Computed values

A complex of a P substitutional on Si and a Hf vacancy (PSi–VHf) in hafnon (hafnium silicate) was studied in hybrid DFT (HSE06) (remark: the host may rearrange around P_Si–v_Hf(+2); P_Si–v_Hf can rearrange into a lower defect; the host may rearrange around v_Hf(+1)), where its pairing energy for P_Si⁺ + V_Hf⁺ ⇌ (P_Si–V_Hf)²⁺ (positive = bound) equals 0.35 eV.
Within hybrid DFT (HSE06), a complex of a F substitutional on O and a Mg substitutional on Sc (FO–MgSc) in C-type scandium oxide (remark: the host may rearrange around Mg_Sc(+1)) is found to have a pairing energy for Fermi level at the host's own trapped hole's level (positive = bound) of -0.06 eV.
Within DFT (r2SCAN), a complex of a Ba substitutional on Hf and an In substitutional on Hf (BaHf–InHf) in m-hafnium oxide is found to have a pairing energy for Ba_Hf²⁻ + In_Hf⁻ ⇌ (Ba_Hf–In_Hf)³⁻ (positive = bound) of -0.09 eV.
C on O's site next to a vacancy of O in β-Ga2O3 (C2/m) was studied in DFT (r2SCAN), where its pairing energy for C_O⁰ + V_O²⁺ ⇌ (C_O–V_O)²⁺ (positive = bound) equals 0.58 eV, its pairing energy for C_O⁰ + V_O⁰ ⇌ (C_O–V_O)⁰ (positive = bound) equals 0.43 eV and its pairing energy for C_O²⁻ + V_O⁰ ⇌ (C_O–V_O)²⁻ (positive = bound) equals 0.67 eV.
A complex of a Zr substitutional on Si and the Li interstitial (Zr_Si–Li_i) in alpha-quartz silica was studied in PBE0 (remark: the host may rearrange around Zr_Si–Li_i(-1); the host may rearrange around Li_i(-1)), where its pairing energy for Zr_Si⁰ + Li_i⁻ ⇌ (Zr_Si–Li_i)⁻ (positive = bound) equals 1.20 eV.
A complex of a La substitutional on Zr and a Sc substitutional on Zr (LaZr–ScZr) in m-zirconia was studied in PBE0, where its pairing energy for La_Zr⁻ + Sc_Zr⁻ ⇌ (La_Zr–Sc_Zr)²⁻ (positive = bound) equals -0.10 eV.
A complex of a F substitutional on O and a Ti vacancy (FO–VTi) in rutile titanium dioxide (P42/mnm) was studied in hybrid DFT (HSE06) (remark: sensitive to the host's soft mode; F_O–v_Ti(+2) can rearrange into a lower defect; the host may rearrange around F_O–v_Ti(+2); a lower state of F_O–v_Ti(+2) may be missing; F_O–v_Ti can rearrange into a lower defect; the host may rearrange around v_Ti(0)), where its pairing energy for F_O⁺ + V_Ti⁰ + h⁺ ⇌ (F_O–V_Ti)²⁺ (positive = bound) equals 0.48 eV.
Within DFT (r2SCAN), Sn on In's site next to interstitial F in InGaZnO4 (P2/m) (an ordered alloy) (remark: Sn_In–F_i(0) is lower with its parts further apart; Sn_In–F_i can rearrange into a lower defect; F_i can rearrange into a lower defect) is found to have a pairing energy for Sn_In⁺ + F_i⁻ ⇌ (Sn_In–F_i)⁰ (positive = bound) of 0.20 eV.
Within hybrid DFT (HSE06), a complex of a Cu substitutional on Ga and a Mg substitutional on Ga (CuGa–MgGa) in gallium arsenide is found to have a pairing energy for Cu_Ga⁰ + Mg_Ga⁻ ⇌ (Cu_Ga–Mg_Ga)⁻ (positive = bound) of 0.02 eV, a pairing energy for Cu_Ga⁻ + Mg_Ga⁻ ⇌ (Cu_Ga–Mg_Ga)²⁻ (positive = bound) of -0.14 eV and a pairing energy for Cu_Ga²⁻ + Mg_Ga⁻ ⇌ (Cu_Ga–Mg_Ga)³⁻ (positive = bound) of -0.59 eV.
S on N's site next to interstitial H in BN (F-43m) was studied in hybrid DFT (HSE06) (remark: S_N–H_i(+2) is lower with its parts further apart), where its pairing energy for p-type limit, E_F = E_v (positive = bound) equals -1.22 eV.
Al on Zr's site next to La on Hf's site in HfZrO4 (Pc) (an ordered alloy) was studied in hybrid DFT (HSE06) (remark: the host may rearrange around Al_Zr–La_Hf(0)), where its pairing energy for neutral pair from neutral constituents (positive = bound) equals 1.42 eV.
A complex of a Mg substitutional on Si and a Mg substitutional on Si (MgSi–MgSi) in beta-silicon nitride was studied in hybrid DFT (HSE06) (remark: Mg_Si–Mg_Si(-4) may not be converged), where its pairing energy for n-type limit, E_F = E_c (positive = bound) equals -2.40 eV.
A complex of a Zn substitutional on Sn and a Zn substitutional on Sn (ZnSn–ZnSn) in rutile tin dioxide (P42/mnm) was studied in hybrid DFT (HSE06) (remark: the host may rearrange around Zn_Sn–Zn_Sn(0)), where its pairing energy for Zn_Sn⁰ + Zn_Sn⁰ ⇌ (Zn_Sn–Zn_Sn)⁰ (positive = bound) equals 1.96 eV.
Within hybrid DFT (HSE06), a complex of antisite C on the Si sublattice and a Cl substitutional on C (CSi–ClC) in 4H-silicon carbide (remark: C_Si–Cl_C(-1) can rearrange into a lower defect; C_Si–Cl_C can rearrange into a lower defect) is found to have a pairing energy for n-type limit, E_F = E_c (positive = bound) of 2.43 eV.
Within PBE0, a complex of an As substitutional on Ge and a Si substitutional on Ge (AsGe–SiGe) in rutile germanium dioxide is found to have a pairing energy for As_Ge⁺ + Si_Ge⁰ ⇌ (As_Ge–Si_Ge)⁺ (positive = bound) of 0.02 eV and a pairing energy for As_Ge⁻ + Si_Ge⁰ ⇌ (As_Ge–Si_Ge)⁻ (positive = bound) of 0.22 eV.
Within PBE0, a complex of an Al substitutional on Si and the H interstitial (Al_Si–H_i) in zircon-type ZrSiO4 is found to have a pairing energy for Al_Si⁰ + H_i⁺ ⇌ (Al_Si–H_i)⁺ (positive = bound) of 0.41 eV, a pairing energy for Al_Si⁻ + H_i⁺ ⇌ (Al_Si–H_i)⁰ (positive = bound) of 0.76 eV and a pairing energy for Al_Si⁻ + H_i⁻ ⇌ (Al_Si–H_i)²⁻ (positive = bound) of -0.18 eV.